* TaNb2MoS8 in Pmm2, -0.5% uniaxial strain along [100]: HSE06+D3(BJ) density of states within about 0.4 eV of the Fermi level 0.362 states/eV per atom